| Formula | System | Functional | Remark | Bond length averaged over the stretching bonds [Å] | Cartesian interatomic force constant along the bond [eV/Å²] | Contrib. of named motion to band [%] |
|---|---|---|---|---|---|---|
| α-cristobalite SiO2(101) with a single-silanol density of 4.9 nm⁻² | band of the Hf-O stretch of OH bonded to Hf and Ta (mixed with the Ta-O stretch of OH bonded to Hf and Ta; one mode per cell) at the reacting site after the step Ta-O-H* + HfCl4 → Ta-O-HfCl3* + HCl (earlier: TaCl5 binds at O-H and loses Cl as HCl, then H2O replaces the grafted group's Cl with OH, releasing HCl (four times)), lateral cell size 1.6 nm² | r2SCAN+rVV10 | the product may have lower forms | 2.144 | 7.0 | 61 |